First-principles data

According to MACE-MPA-0 (machine-learned potential), Pt₅SiP (P4/mmm) has an elastic stiffness coefficient c44 of 38.38 GPa and a Poisson's ratio (Voigt–Reuss–Hill average) of 0.403. According to rigid-ion Morse (force field), MgSiO₃ (R32) has an elastic stiffness coefficient c44 of 46.17 GPa, a Poisson's ratio (Voigt–Reuss–Hill average) of 0.343, a longitudinal wave speed cL in a polycrystal of 9.273 km/s, a transverse sound velocity vt of the polycrystalline aggregate of 4.532 km/s and an elastic Debye temperature θD of 725.9 K. Experiment gives MgSiO3 (bridgmanite, Pnma) a transverse speed of sound of 6.69 km/s. Experiment gives MgSiO3 (enstatite, Pbca) a Poisson's ratio of 0.22 and a Debye temperature of 734 K (298 K, from elastic constants). Experiment gives MgSiO3 (perovskite, Pnma) a longitudinal speed of sound of 11.04 km/s (298 K, Brillouin scattering).